Calculated properties

| Compound | Symmetry | Case | Theory | Remark | Result |
|---|---|---|---|---|---|
| InCo2Mn | Fm-3m | - | PET-OMat-S (machine-learned potential) | - | shear modulus (Hill average) 61.29 GPa; Young's modulus (Hill average) 160.8 GPa; elastic constant C11 186.6 GPa; elastic constant C12 119.9 GPa; elastic constant C44 92.12 GPa; Poisson's ratio (Hill average) 0.311 |
| VTaSi | P4/nmm | on the lattice of HfTaSi | DFT-LDA | - | density of states within about 0.2 eV of the Fermi level 1.011 states/eV per atom |
| VRuPtAu | Pmmm | - | WC | doubtful: it includes the strain energy of another functional's geometry | formation energy -0.1 eV/atom |
| ordered In0.5Ga0.5Te | I4/mcm | under uniaxial strain of -1.5% in the [100] direction | BEEF-vdW | - | energy relative to the unstrained cell 0.599 meV/atom; uniaxial stress, positive in tension -0.363 GPa |
| SnMnNa2Se4 | I-4 | - | DFT-LDA | doubtful: it includes the strain energy of another functional's geometry | formation energy -0.6 eV/atom |
| Ir3Cr | Pm-3m | - | DFT (r2SCAN) | - | density of states within about 0.2 eV of the Fermi level 0.661 states/eV per atom; mean Fermi velocity 5.983 10⁵ m/s; spin polarisation near the Fermi level 41.32 %; largest spin moment on one atom 2.409 μB |
| NbAlPb2O6 | Pmm2 | - | DFT (r2SCAN) | doubtful | mean electron effective mass 1.01 m_e |
| Ca2SrTeSe2 | Cm | - | optB88-vdW | - | hole mass (harmonic mean over directions) 0.393 m_e |
| NbSe2Br2 | C2/m | - | r2SCAN+D3(BJ) | without LO-TO splitting | highest zone-center phonon frequency 348 cm-1 |
| ZnNbTiHf | P4mm | - | hybrid DFT (HSE06) | - | lowest optical phonon at the zone centre (negative if imaginary) 115.2 cm⁻¹ |
| ordered MgS0.5Se0.5 | P3m1 | - | HSE03 | - | calculated band gap 3.7 eV |
| Li4RbCsI6 | C2/m | - | DFT (PBEsol) | - | lowest optical phonon at the zone centre (negative if imaginary) 22.45 cm⁻¹; mean electronic relative permittivity 3.517; long-wavelength refractive index (mean over directions) 1.875 |